Calculated properties

Compound & Symmetry & Method & Result \\
\hline
ScAgGa6 & Cmmm & r2SCAN meta-GGA & interband ε2 (3 eV) 15; interband ε2 (5 eV) 4.8 \\
CaPd4 & I4/m & r2SCAN meta-GGA & interband ε2 (0.5 eV) 52; interband ε2 (0.75 eV) 44; interband ε2 (1 eV) 40; interband ε2 (1.25 eV) 34; interband ε2 (1.5 eV) 27; interband ε2 (2 eV) 18 \\
BaN4 & P-1 & r2SCAN meta-GGA & interband ε2 (3 eV) 0.67; interband ε2 (5 eV) 1.1 \\
AuGa2LaRh & P4/nmm & r2SCAN meta-GGA & interband ε2 (3 eV) 7.5; interband ε2 (5 eV) 6.3 \\
La2Rh2Ag & Immm & r2SCAN meta-GGA & interband ε2 (0.5 eV) 19; interband ε2 (0.75 eV) 27; interband ε2 (1 eV) 36; interband ε2 (1.25 eV) 20; interband ε2 (1.5 eV) 22; interband ε2 (2 eV) 19 \\
Al12Ba2Pt7 & P-6 & r2SCAN meta-GGA & interband ε2 (0.5 eV) 73; interband ε2 (0.75 eV) 40; interband ε2 (1 eV) 41; interband ε2 (1.25 eV) 29; interband ε2 (1.5 eV) 23; interband ε2 (2 eV) 16 \\
BiSb2Y3 & Immm & r2SCAN+rVV10 & interband ε2 (0.5 eV) 3.2; interband ε2 (0.75 eV) 0.74; interband ε2 (1 eV) 8.1; interband ε2 (1.25 eV) 15; interband ε2 (1.5 eV) 14; interband ε2 (2 eV) 12 \\
BaPt3AuGa & P-6m2 & r2SCAN meta-GGA & interband ε2 (3 eV) 8.8; interband ε2 (5 eV) 6.1 \\
NTi6 & P-31m & r2SCAN meta-GGA & interband ε2 (0.5 eV) 53; interband ε2 (0.75 eV) 49; interband ε2 (1 eV) 37; interband ε2 (1.25 eV) 32; interband ε2 (1.5 eV) 29; interband ε2 (2 eV) 25 \\
BiMo2S2 & P21/m & r2SCAN meta-GGA & interband ε2 (0.5 eV) 10; interband ε2 (0.75 eV) 11; interband ε2 (1 eV) 12; interband ε2 (1.25 eV) 7.4; interband ε2 (1.5 eV) 8.2; interband ε2 (2 eV) 11 \\
CrMnNi4Sn2 & R-3m & r2SCAN meta-GGA & interband ε2 (3 eV) 9.6; interband ε2 (5 eV) 7.9 \\
Y3ZrSb4 & Cmmm & r2SCAN+rVV10 & interband ε2 (0.5 eV) 6.9; interband ε2 (0.75 eV) 7.9; interband ε2 (1 eV) 9.0; interband ε2 (1.25 eV) 9.5; interband ε2 (1.5 eV) 10; interband ε2 (2 eV) 13 \\
CuHfNi4 & F-43m & r2SCAN meta-GGA & interband ε2 (0.5 eV) 54; interband ε2 (0.75 eV) 90; interband ε2 (1 eV) 50; interband ε2 (1.25 eV) 44; interband ε2 (1.5 eV) 40; interband ε2 (2 eV) 23 \\
O6PaRb8 & R-3 & r2SCAN+rVV10 & interband ε2 (3 eV) 0.38; interband ε2 (5 eV) 2.0 \\
Pt5Y3 & Cmcm & r2SCAN meta-GGA & interband ε2 (0.5 eV) 55; interband ε2 (0.75 eV) 37; interband ε2 (1 eV) 32; interband ε2 (1.25 eV) 30; interband ε2 (1.5 eV) 28; interband ε2 (2 eV) 24 \\
Ca3In3PtSi2 & P-62m & r2SCAN meta-GGA & interband ε2 (3 eV) 14; interband ε2 (5 eV) 5.8 \\
B3CoTa & Cmcm & r2SCAN meta-GGA & interband ε2 (3 eV) 17; interband ε2 (5 eV) 12 \\
Ag3Au8Sr & R3m & r2SCAN meta-GGA & interband ε2 (0.5 eV) 93; interband ε2 (0.75 eV) 46; interband ε2 (1 eV) 35; interband ε2 (1.25 eV) 34; interband ε2 (1.5 eV) 25; interband ε2 (2 eV) 9.5 \\
HfPt2Sc & Cmcm & r2SCAN meta-GGA & interband ε2 (0.5 eV) 49; interband ε2 (0.75 eV) 42; interband ε2 (1 eV) 39; interband ε2 (1.25 eV) 33; interband ε2 (1.5 eV) 28; interband ε2 (2 eV) 15 \\
AuSeTe2 & C2/m & r2SCAN+rVV10 & interband ε2 (0.5 eV) 89; interband ε2 (0.75 eV) 58; interband ε2 (1 eV) 54; interband ε2 (1.25 eV) 52; interband ε2 (1.5 eV) 33; interband ε2 (2 eV) 17 \\
Zr2PdIn & P4/mmm & r2SCAN meta-GGA & interband ε2 (3 eV) 12; interband ε2 (5 eV) 12 \\
CuKS3Sc & P21/m & r2SCAN meta-GGA & interband ε2 (0.5 eV) 9.8; interband ε2 (0.75 eV) 3.6; interband ε2 (1 eV) 1.4; interband ε2 (1.25 eV) 1.7; interband ε2 (1.5 eV) 1.9; interband ε2 (2 eV) 1.9 \\
As2CuSb & I-42d & r2SCAN+rVV10 & interband ε2 (3 eV) 14; interband ε2 (5 eV) 9.8 \\
Ag4FSe2 & Cmcm & r2SCAN meta-GGA & interband ε2 (3 eV) 6.2; interband ε2 (5 eV) 6.0 \\
BaHfPt & P4/nmm & r2SCAN meta-GGA & interband ε2 (3 eV) 12; interband ε2 (5 eV) 7.9 \\
Al5NbRu6 & Cmmm & r2SCAN meta-GGA & interband ε2 (0.5 eV) 59; interband ε2 (0.75 eV) 28; interband ε2 (1 eV) 16; interband ε2 (1.25 eV) 9.6; interband ε2 (1.5 eV) 8.0; interband ε2 (2 eV) 8.8 \\
CaRh6Sn6 & Immm & r2SCAN meta-GGA & interband ε2 (0.5 eV) 40; interband ε2 (0.75 eV) 20; interband ε2 (1 eV) 15; interband ε2 (1.25 eV) 19; interband ε2 (1.5 eV) 24; interband ε2 (2 eV) 16 \\
Ag4Cu5 & I4/mmm & r2SCAN meta-GGA & interband ε2 (0.5 eV) 13; interband ε2 (0.75 eV) 5.8; interband ε2 (1 eV) 5.8; interband ε2 (1.25 eV) 4.8; interband ε2 (1.5 eV) 2.8; interband ε2 (2 eV) 4.7 \\
Ag2BaPt3 & P6/mmm & r2SCAN meta-GGA & interband ε2 (3 eV) 12; interband ε2 (5 eV) 4.7 \\
GePtZr & Pnma & r2SCAN meta-GGA & interband ε2 (3 eV) 17; interband ε2 (5 eV) 10 \\
TeZr7 & Fm-3m & r2SCAN meta-GGA & interband ε2 (0.5 eV) 97; interband ε2 (0.75 eV) 63; interband ε2 (1 eV) 30; interband ε2 (1.25 eV) 21; interband ε2 (1.5 eV) 26; interband ε2 (2 eV) 20 \\
CaPt8Y3 & P3m1 & r2SCAN meta-GGA & interband ε2 (0.5 eV) 69; interband ε2 (0.75 eV) 63; interband ε2 (1 eV) 40; interband ε2 (1.25 eV) 35; interband ε2 (1.5 eV) 27; interband ε2 (2 eV) 19 \\